formula  symmetry  case  method  remark  result
CaSiN2(101) surface  I-42d, No. 122  -  r²SCAN  -  surface formation energy 1.72 J/m2
Nb2BN  Cmcm  spin-orbit: if heavy  anisotropic Eliashberg theory in r2SCAN  -  r2SCAN superconducting critical temperature from the anisotropic Eliashberg equations with any spin–orbit coupling (SOC) correction applied 10.9 K
BeCN2  Amm2  -  TASK  -  computed min. direct gap minus Eg (TASK mGGA) 0.83 eV
SrHgSiS4  Pnn2, No. 34  -  r2SCAN+rVV10  -  mass per unit volume 4.42 g/cc; decomposition energy ΔEd (compound minus competing phases) -15 meV per atom; cohesion energy 4.00 eV/atom
BaSrZr2SeS5  P21/m, No. 11  -  r2SCANh  -  ΔHf -2.13 eV/atom
Ti2VC3  P63/mmc  (10-13) surface  GGA-PBEsol  -  surface formation energy 2.78 J/m2
Ga7AlSb4As4  P-42m, No. 111  -  r2SCAN+rVV10  -  V/N 25.4 Å^3/atom
Cs5Co9CuAs10  P-1, No. 2  -  r²SCAN  -  ΔHf -0.35 eV/atom
LiB12  R-3m, No. 166  -  r²SCAN  -  V/N 7.0 Å^3/atom
TiNi8Ga3  Pm, No. 6  -  r²SCAN  -  total magnetic moment per atom 0.00 μB per atom
BiCoO(PO4)  P21/c, No. 14  -  r2SCAN+U  -  total magnetic moment per atom 0.00 μB per atom
MgIn  P4/mmm  -  r2SCAN, from the optical spectrum  -  ωp,intra 9.61 eV
Hg11ZnS12  P1  (22-1) surface  r²SCAN  -  surface formation energy 0.18 J/m2
Ag3SnGe3SiP6  Fmm2, No. 42  -  r2SCAN+rVV10  -  total magnetic moment per atom 0.00 μB per atom
Li2Ga3AsTe4  Cmc21, No. 36  -  r2SCAN+rVV10  -  computed electronic band gap 0.91 eV
CsPaO3  Pm-3m, No. 221  -  r²SCAN  -  mass per unit volume 7.87 g/cc; decomposition energy ΔEd (compound minus competing phases) 5 meV per atom; cohesion energy 6.41 eV/atom
Li6PdH8  Fm-3m, No. 225  -  r²SCAN  -  total magnetic moment per atom 0.00 μB per atom
Tl2V3O7  P31c, No. 159  -  r2SCAN+U  the magnetic order is undecided  total magnetic moment per atom 0.25 μB per atom
Ga4(O2)F10  C2/m, No. 12  -  HSE  -  computed electronic band gap 4.53 eV
HgW2Te4  R-3m, No. 166  -  r2SCAN+rVV10  -  computed electronic band gap 1.11 eV
BaLaVMoO6  F-43m, No. 216  -  r²SCAN  -  V/N 12.6 Å^3/atom
Pd2AgHg  P4/mmm, No. 123  -  the Boltzmann equation for a metal (r2SCAN, scaled by Ziman's formula, with PBEsol's spin-orbit correction)  -  Ziman resistivity ρe-ph at T = 77 K (r²SCAN plus SOC correction, if any) 0.65 μΩ cm
KNa8V3O3S9  Cc  -  HSE  -  ΔHf -1.48 eV/atom
Au2Zn3  Fdd2, No. 43  start: r²SCAN  G0W0 from r2SCAN  -  τe at 2 eV (G₀W₀) 15.5 fs; inelastic mean free path (IMFP) of 2 eV electrons from G₀W₀ 16.8 nm; G0W0 quasiparticle lifetime of holes 2 eV below the Fermi level 19.8 fs; inelastic mean free path (IMFP) of 2 eV holes from G₀W₀ 18.9 nm; inelastic mean free path (IMFP) of 5 eV electrons from G₀W₀ 4.0 nm
WMoTe4  P-6m2, No. 187  -  HSE  -  ΔHf -0.23 eV/atom
Mg7ZnO8  Fm-3m, No. 225  -  HSE  -  total magnetic moment per atom 0.00 μB per atom
K2Li2SrBi2  R-3m, No. 166  -  HSE06+D3  -  V/N 29.6 Å^3/atom
Nb12GaGe3  Fm-3, No. 202  -  r²SCAN  -  mass per unit volume 8.52 g/cc; decomposition energy ΔEd (compound minus competing phases) 52 meV per atom; cohesion energy 6.04 eV/atom; electronic density of states at the Fermi level N(EF) 1.45 per eV per atom
Ba2Ti2NF9  P-1  -  r2SCANh  -  total magnetic moment per atom 0.00 μB per atom
V3MoN4  P-6m2, No. 187  -  isotropic Eliashberg theory in r2SCAN  -  isotropic Eliashberg Tc (r2SCAN) 0.0 K
Li3Zr3Se4S2  Fddd, No. 70  -  r²SCAN  -  total magnetic moment per atom 0.00 μB per atom
BiAsO3  Pnn2, No. 34  -  r2SCAN+D4  -  mass per unit volume 7.05 g/cc; decomposition energy ΔEd (compound minus competing phases) 28 meV per atom